First-principles data

[HISS+SOC] NiSn3Sr in I4mm: computed band-gap energy = 0.00 eV [expt.: band gap 0 eV (a metal, no gap)]
[HSE06] K5NaO2S in Cm: computed band-gap energy = 2.13 eV